the Sr–Pb pair (neutral atoms, isolated) (lowest electronic state found, head-on collision, by centre-of-mass energy) was studied in scalar-relativistic CCSD(T) (remark: not checked against measurements; lacks spin-orbit coupling, which matters here), where its closest-approach distance at 1 eV equals 2.475 Å, its closest-approach distance at 3 eV equals 2.271 Å, its closest-approach distance at 10 eV equals 1.924 Å, its closest-approach distance at 30 eV equals 1.602 Å and its closest-approach distance at 100 eV equals 1.264 Å.
Within transition-state theory on HSE06-D3(BJ)//r2SCAN+rVV10, the reaction O-[C3H9Si]* + RuCp2 → O-Ru(C5H5)* + [C3H9Si]C5H5 (RuCp2 = bis(cyclopentadienyl)ruthenium) at a full inhibitor layer of (dimethylamino)trimethylsilane (bound by SiMe3(NMe2) + H* → SiC3H9* + C2H7N; 2.8 per nm²), less one molecule per cell, on a-SiO2 with a surface OH coverage of 4.1 per nm² (1.45 nm² cell, gas at 10 Pa) (remark: not checked against measurements; a higher saddle may lie on the way; an unconfirmed saddle; one patch of a glass that a learned potential made; the slab has a lower form; with estimated vibrations) is found to have a log10 of the net turnover frequency in s⁻¹ at 150 °C, neglecting competing reactions of -43.5, a log10 of the net turnover frequency in s⁻¹ at 250 °C, neglecting competing reactions of -35.3 and a log10 of the net turnover frequency in s⁻¹ at 350 °C, neglecting competing reactions of -29.8.
an isolated pair of neutral Ge and Ba atoms (lowest electronic state found, positive if the Ba end is positive) was studied in scalar-relativistic r2SCAN, where its net electric dipole at a pair distance of 1.3 Å equals 5.17 D, its net electric dipole at a pair distance of 1.4 Å equals 5.46 D, its net electric dipole at a pair distance of 1.5 Å equals 5.73 D, its net electric dipole at a pair distance of 1.6 Å equals 5.97 D, its net electric dipole at a pair distance of 1.8 Å equals 6.42 D and its net electric dipole at a pair distance of 2 Å equals 6.95 D.
Within r2SCAN + dilute-defect thermodynamics, an Al_Sc center in Al3Sc in Pm-3m, #221 (remark: not checked against measurements) is found to have an E_f^eff (300 °C, stoichiometric) of 1.83 eV, an apparent defect formation energy at 300 °C, 0.2 at.% excess Al of 0.12 eV and an apparent defect formation energy at 300 °C, 0.2 at.% excess Sc of 3.59 eV.
Within ωB97M-V/SMD//B3LYP-D4 with no outer waters, [Co(C3H2O4)(H2O)4]⁺ in aqueous solution (octahedral, singlet, ligand bound by 2 carboxyl O; ligand, in any protonation state: malonate) is found to have a Co partial atomic charge (IAO) of 1.49 e, an intrinsic atomic orbital charge on the malonate ligand of -1.30 e, an average intrinsic atomic orbital (IAO) charge per coordinated water molecule of 0.20 e and a max q_IAO(H) of 0.452 e.
Within LAK on r2SCAN geometries, an In atom (bonded to 6 O; 3.93 Å from the defect) at an O vacancy (charge +2; the missing O was bonded to 1 Ga and 3 Zn; nearest metals Zn at 2.1 Å, Ga at 2.3 Å, Zn at 2.5 Å, Zn at 2.6 Å and Zn at 3.1 Å) in amorphous phase of In-Ga-Zn-O with 1:3:6 cation stoichiometry (remark: such values missed their lab check, which had only other elements; a learned potential made the glass; includes a lasting rearrangement of the glass) is found to have a ¹¹⁵In C_Q of 138 MHz.
cyclo[C(C(C)(CH3))CCC(CH2)CHCH] adsorbed on Ru(0001) was studied in r2SCAN+rVV10//rev-vdW-DF2 (remark: the same calculation in rev-vdW-DF2 missed its lab check), where its formation energy relative to CH4(g) and H2(g) equals 10.09 eV.
Within transition-state theory on rev-vdW-DF2//r2SCAN+rVV10, tetrakis(dimethylamido)hafnium adsorbed on a full inhibitor layer of trimethoxy(propyl)silane (bound by Si(nPr)(OMe)3 → SiC5H13O2* + CH3O*; 1.7 per nm²), less one molecule per cell, on pristine TiN(100) (1.78 nm² cell) (remark: not checked against measurements; its electronic state is in doubt; with estimated vibrations) is found to have an Arrhenius activation energy E_a,des for desorption of the intact molecule, T = 250 °C of 0.78 eV, a decadic logarithm of the molecular desorption rate constant in s⁻¹ at 150 °C of 9.8, a decadic logarithm of the molecular desorption rate constant in s⁻¹ at 250 °C of 11.6 and a decadic logarithm of the molecular desorption rate constant in s⁻¹ at 350 °C of 12.8.
Within LAK on r2SCAN geometries, a Zn atom (neighbours O at 1.94, 2.01, 2.02 and 2.15 Å; nearest metal In at 3.02 Å; 2.1 Å from the defect) at an O vacancy (charge +1; the missing O was bonded to 1 In, 2 Ga and 1 Zn; nearest metals In at 1.8 Å, Ga at 2.1 Å, Zn at 2.1 Å, Ga at 2.2 Å and In at 3.8 Å) in amorphous phase of In-Ga-Zn-O with 3:1:2 cation stoichiometry (remark: a learned potential made the glass; it may ionize in a larger cell; this form is never the stable one in HSE06) is found to have a s-orbital spin population in the atom's PAW sphere of 0.002 electrons, a p-orbital spin population in the atom's PAW sphere of 0.001 electrons and a d spin density integrated over the atom's PAW sphere of 0.004 electrons.
the aqueous oxidation of the Si-H bond of Si(NH2)3-H (a cluster model of hydrogen-rich nitride or polysilazane) by H2O2 (3 further explicit waters, etchant at 1 mol/L, an alternative to the lowest path found, multistep oxidation) was studied in ωB97M-V/C-PCM//B3LYP-D4 (remark: this method missed its lab check; the vibrations don't confirm a saddle; probably too high, as this functional overestimates saddles with a long O-O bond), where its activation free energy at 25 °C (largest rise from the reactants or any earlier minimum) equals 83.8 kJ mol⁻¹.
A Vac_C center in 4H-SiC in P6_3mc, #186 (4H polytype, charge +1, spin 1/2, on the quasi-cubic site of C, about Cs symmetry, nucleus: Si with 4 C at 1.88 to 1.89 Å, 5.1 Å from the atom with the most spin) was studied in DD-PBE0 on HSE06 geometries (remark: the isotropic part lacks core polarization), where its ²⁹Si isotropic hf coupling (A_xx + A_yy + A_zz)/3 equals -14.0 MHz and its silicon-29 dipolar hyperfine coupling constant (A∥ − A_iso)/2 equals -1.01 MHz.
HF* → F* + H* on F-precovered Rh(111) (13.9 F atoms/nm²) (1.01 nm² cell) was studied in harmonic transition-state theory on rev-vdW-DF2 (remark: this method missed its lab check on clean surfaces' barriers; an adsorbed atom has sunk below the surface; the products may have a lower form, or attract), where its lg(k_rev/s⁻¹) at 300 °C, site-normalised, unit coverages equals 13.1.